Simulation summary

| crystal | space group | case | theory | remark | result |
|---|---|---|---|---|---|
| tetragonal Ti2N (dititanium nitride) | P4_2/mnm | anti-rutile-type structure, in tension along [001], other stresses relaxed | DFT (PBEsol) | - | true axial stress σ_t under 15% tensile strain 36.0 GPa; true axial stress σ_t under 17.5% tensile strain 38.4 GPa; true axial stress σ_t under 20% tensile strain 40.2 GPa; true axial stress σ_t under 22.5% tensile strain 41.4 GPa; true axial stress σ_t under 25% tensile strain 42.1 GPa; true axial stress σ_t under 27.5% tensile strain 42.4 GPa |
| hexagonal Ge (germanium) | P6_3/mmc | hexagonal-diamond structure, in tension along [0001], other stresses relaxed | DFT (r2SCAN) | - | true axial stress σ_t under 15% tensile strain 14.5 GPa; true axial stress σ_t under 17.5% tensile strain 14.6 GPa; true axial stress σ_t under 20% tensile strain 14.4 GPa; true axial stress σ_t under 22.5% tensile strain 13.3 GPa |
| cubic RuSi (ruthenium monosilicide) | Pm-3m | uniaxial strain ε_zz, z ⊥ (100), ε_xx = ε_yy = ε_xy = 0 | DFT (r2SCAN) | run without spin, though a magnetic state lies lower at the highest stress; past the first instability in r2SCAN | true axial stress σ_t under 12% tensile strain 39.2 GPa; true axial stress σ_t under 15% tensile strain 41.4 GPa; true axial stress σ_t under 18% tensile strain 42.6 GPa; true axial stress σ_t under 21% tensile strain 43.7 GPa; true axial stress σ_t under 24% tensile strain 44.7 GPa; true axial stress σ_t under 27% tensile strain 45.7 GPa |
| cubic AlSb (aluminum antimonide) | F-43m | under uniaxial tension along [111], all other stress components relaxed | RPBE | - | true axial stress σ_t under 15% tensile strain 8.76 GPa; true axial stress σ_t under 16.5% tensile strain 8.84 GPa; true axial stress σ_t under 17.5% tensile strain 8.82 GPa; true axial stress σ_t under 18.8% tensile strain 8.62 GPa; true axial stress σ_t under 20% tensile strain 8.29 GPa |
| cubic GaSb (gallium antimonide) | F-43m | uniaxial tension along [100] superimposed on a constant hydrostatic pressure of 4 GPa, other stress components relaxed, stress and strain relative to the hydrostatic state | DFT (r2SCAN) | - | true axial stress σ_t under 15% tensile strain 11.2 GPa; true axial stress σ_t under 17.5% tensile strain 12.8 GPa; true axial stress σ_t under 20% tensile strain 14.1 GPa; true axial stress σ_t under 22.5% tensile strain 15.0 GPa; true axial stress σ_t under 25% tensile strain 15.6 GPa; true axial stress σ_t under 26.5% tensile strain 15.8 GPa |
| Mo3Si | Pm-3n | Cr3Si-type structure, in tension along [111], other stresses relaxed | DFT (r2SCAN) | - | true axial stress σ_t under 15% tensile strain 30.6 GPa; true axial stress σ_t under 17.5% tensile strain 32.3 GPa; true axial stress σ_t under 20% tensile strain 32.8 GPa; true axial stress σ_t under 22.5% tensile strain 32.2 GPa; true axial stress σ_t under 25% tensile strain 30.6 GPa |
| cubic ZrN (zirconium nitride) | Fm-3m | under uniaxial tension along [221], all other stress components relaxed | RPBE | - | true axial stress σ_t under 1% tensile strain 3.08 GPa; true axial stress σ_t under 2.5% tensile strain 7.61 GPa; true axial stress σ_t under 5% tensile strain 14.8 GPa; true axial stress σ_t under 7.5% tensile strain 21.4 GPa; true axial stress σ_t under 10% tensile strain 27.6 GPa; true axial stress σ_t under 12.5% tensile strain 32.9 GPa |
| CoAl | Pm-3m | in uniaxial strain normal to (100), lateral lattice held | RPBE | - | true axial stress σ_t under 18% tensile strain 23.9 GPa; true axial stress σ_t under 21% tensile strain 25.5 GPa; true axial stress σ_t under 24% tensile strain 26.8 GPa; true axial stress σ_t under 27% tensile strain 28.1 GPa |
| W (tungsten) | Im-3m | ordered alloy formed by replacing 1 out of every 16 W atoms with Mo, W15Mo (Pm-3m), neutral cell, [100] uniaxial tension with lateral and shear stresses relaxed | RPBE | - | true axial stress σ_t under 15% tensile strain 27.4 GPa; true axial stress σ_t under 17.5% tensile strain 26.5 GPa |
| cubic LiF (lithium fluoride) | Fm-3m | under uniaxial tension along [111], all other stress components relaxed | DFT (r2SCAN) | - | true axial stress σ_t under 15% tensile strain 20.8 GPa |
| tetragonal Pt2Si (diplatinum silicide) | I4/mmm | under uniaxial tension along [001], all other stress components relaxed | RPBE | - | true axial stress σ_t under 1% tensile strain 1.52 GPa; true axial stress σ_t under 2.5% tensile strain 3.93 GPa; true axial stress σ_t under 5% tensile strain 7.62 GPa; true axial stress σ_t under 7.5% tensile strain 10.8 GPa; true axial stress σ_t under 10% tensile strain 13.9 GPa; true axial stress σ_t under 12.5% tensile strain 16.6 GPa |
| Cu (copper) | Fm-3m | ordered alloy formed by replacing 1 out of every 16 Cu atoms with Pt, Cu15Pt, no net charge, symmetry Im-3m, stretched along [110], other stresses zero | DFT (PBEsol) | - | true axial stress σ_t under 1% tensile strain 1.50 GPa; true axial stress σ_t under 2.5% tensile strain 3.33 GPa; true axial stress σ_t under 5% tensile strain 5.13 GPa; true axial stress σ_t under 6.2% tensile strain 5.53 GPa; true axial stress σ_t under 7.5% tensile strain 5.75 GPa; true axial stress σ_t under 8.8% tensile strain 5.61 GPa |
| orthorhombic Si2N2O (disilicon dinitride oxide) | Cmc2_1 | sinoite structure, c < b < a convention, loaded in tension along [100], lateral stresses free to relax | DFT (PBEsol) | - | true axial stress σ_t under 15% tensile strain 40.5 GPa; true axial stress σ_t under 17.5% tensile strain 46.5 GPa; true axial stress σ_t under 20% tensile strain 51.8 GPa; true axial stress σ_t under 22.5% tensile strain 56.7 GPa; true axial stress σ_t under 25% tensile strain 60.9 GPa; true axial stress σ_t under 27.5% tensile strain 64.4 GPa |
| cubic PtAl2 (platinum dialuminide) | Fm-3m | fluorite lattice, pulled along [221], free to deform laterally and in shear | DFT (PBEsol) | past the first instability in r2SCAN | true axial stress σ_t under 27.5% tensile strain 18.8 GPa; true axial stress σ_t under 30% tensile strain 18.9 GPa; true axial stress σ_t under 32.5% tensile strain 18.2 GPa |
| Cu3Sn | Pmmn | D0a structure, axes b < c < a, in tension along [001], other stresses relaxed | RPBE | - | true axial stress σ_t under 1% tensile strain 0.53 GPa; true axial stress σ_t under 2.5% tensile strain 1.28 GPa; true axial stress σ_t under 5% tensile strain 2.49 GPa; true axial stress σ_t under 7.5% tensile strain 3.64 GPa; true axial stress σ_t under 10% tensile strain 4.12 GPa; true axial stress σ_t under 10.6% tensile strain 4.21 GPa |
| ZrO2 | Pca21 | polar orthorhombic structure, axes b < c < a, in tension along [100], other stresses relaxed | DFT (r2SCAN) | - | true axial stress σ_t under 1% tensile strain 2.85 GPa; true axial stress σ_t under 2.5% tensile strain 6.56 GPa; true axial stress σ_t under 3.8% tensile strain 8.88 GPa; true axial stress σ_t under 4.4% tensile strain 9.52 GPa; true axial stress σ_t under 5% tensile strain 9.79 GPa; true axial stress σ_t under 5.3% tensile strain 9.61 GPa |
| tetragonal W5Si3 (pentatungsten trisilicide) | I4/mcm | W5Si3-type crystal, [001] tensile test, cell otherwise free to relax | DFT (r2SCAN) | past the first instability in r2SCAN | true axial stress σ_t under 7.5% tensile strain 18.7 GPa; true axial stress σ_t under 10% tensile strain 22.6 GPa; true axial stress σ_t under 12.5% tensile strain 25.1 GPa; true axial stress σ_t under 15% tensile strain 26.4 GPa; true axial stress σ_t under 17.5% tensile strain 27.7 GPa; true axial stress σ_t under 20% tensile strain 28.6 GPa |
| cubic NiSi2 (nickel disilicide) | Fm-3m | fluorite lattice, pulled along [100], free to deform laterally and in shear | RPBE | past the first instability in r2SCAN | true axial stress σ_t under 70% tensile strain 25.9 GPa |
| tetragonal NbAl3 (niobium trialuminide) | I4/mmm | D0₂₂, uniaxial tension along [001], other stresses relaxed | DFT (r2SCAN) | past the first instability in r2SCAN | true axial stress σ_t under 17.5% tensile strain 30.5 GPa; true axial stress σ_t under 20% tensile strain 31.8 GPa; true axial stress σ_t under 22.5% tensile strain 32.5 GPa; true axial stress σ_t under 25% tensile strain 32.7 GPa; true axial stress σ_t under 27.5% tensile strain 32.4 GPa; true axial stress σ_t under 30% tensile strain 31.8 GPa |
| hexagonal AuSn | P6_3/mmc | NiAs-type crystal, [0001] tensile test, cell otherwise free to relax | RPBE | - | true axial stress σ_t under 7.5% tensile strain 2.81 GPa; true axial stress σ_t under 10% tensile strain 2.61 GPa |
| TiN | Fm-3m | in uniaxial strain normal to (111), lateral lattice held | DFT (r2SCAN) | past the first instability in r2SCAN | true axial stress σ_t under 12% tensile strain 51.8 GPa |
| TaAl3 | I4/mmm | D022 structure, in tension along [111], other stresses relaxed | DFT (PBEsol) | past the first instability in r2SCAN | true axial stress σ_t under 15% tensile strain 20.6 GPa; true axial stress σ_t under 17.5% tensile strain 21.1 GPa; true axial stress σ_t under 20% tensile strain 21.4 GPa; true axial stress σ_t under 22.5% tensile strain 21.7 GPa; true axial stress σ_t under 25% tensile strain 21.8 GPa; true axial stress σ_t under 27.5% tensile strain 21.5 GPa |
| AlAs | F-43m | under a constant hydrostatic pressure of 8 GPa, in tension along [111], other stresses relaxed, stress and strain counted from the hydrostatic state | DFT (PBEsol) | - | true axial stress σ_t under 15% tensile strain 19.7 GPa; true axial stress σ_t under 17.5% tensile strain 21.8 GPa; true axial stress σ_t under 20% tensile strain 23.3 GPa; true axial stress σ_t under 22.5% tensile strain 23.7 GPa; true axial stress σ_t under 25% tensile strain 23.8 GPa; true axial stress σ_t under 27.5% tensile strain 23.3 GPa |
| cubic Rh (rhodium) | Fm-3m | uniaxial strain ε_zz, z ⊥ (110), ε_xx = ε_yy = ε_xy = 0 | RPBE | past the first instability in r2SCAN | true axial stress σ_t under 12% tensile strain 27.6 GPa; true axial stress σ_t under 15% tensile strain 29.3 GPa; true axial stress σ_t under 18% tensile strain 30.0 GPa; true axial stress σ_t under 21% tensile strain 29.9 GPa; true axial stress σ_t under 24% tensile strain 29.8 GPa; true axial stress σ_t under 27% tensile strain 29.7 GPa |